First-principles data

[PET-OMat-S (machine-learned potential)] hP12-WB2 (P63/mmc), Ga substituting for W, 1 in 16: ΔE_sub = 3.30 eV
[LDA] CoScH3 (100) (Cmcm, No. 63), d_slab = 6.9 Å: calculated band gap = 0.21 eV
[r²SCAN] Ga2Ni5Si (100) (I4/mmm, No. 139), d_slab = 5.4 Å: work function φ = 4.80 eV
[vdW-DF] AlPtWNb5 (Pmm2, No. 25) (remark: doubtful: it includes the strain energy of another functional's geometry): mixing energy relative to W6PtAl and Nb6PtAl in the Pm-3 structure = 12.99 meV/atom
[HSE06] RuFe2Al3 (P4/mmm), (110) surface, 6.2 Å film: electronic DOS in a window of about ±0.2 eV centered on the Fermi energy = 0.263 states/eV per atom, near-EF spin polarization = 17.26 %, maximum local spin moment = 2.907 μB
[PBEsol+DMFT] Cu2HgSiS4 (Pmn21), Mo substituting for Si, 1 in 4: maximum long-time d-shell magnetic moment in the paramagnetic phase = 1.574 μB, instantaneous d-shell moment (maximum over sites) = 2.175 μB
[r²SCAN] YBaNO (110) (Pca21, No. 29), d_slab = 10.9 Å: surface energy γ = 0.68 J m⁻²
[rev-vdW-DF2] Nb2Mo2S7Se (P3m1), neutral S vacancy (site 6 of 7), 36-atom cell, from the pure elements: E_f = 3.44 eV
[rVV10] Hf4NbN4 (I4/m): electronic DOS in a window of about ±0.4 eV centered on the Fermi energy = 0.336 states/eV per atom
[HSE06] Ga4Sr3 (010) (Immm, No. 71), d_slab = 11.8 Å: work function φ = 3.16 eV
[PBEsol] Ba3NiO4 (R-3c), Cu substituting for Ni, 1 in 4: total spin magnetic moment of the cell = 7 μB, maximum local spin moment = 1.269 μB
[HSE06] In2PAs (Pmm2, No. 25), point defect V_{P}^0 (site 2 of 3), 32-atom supercell (remark: doubtful): total spin magnetic moment of the cell = 0.500 μB, maximum local spin moment = 0.082 μB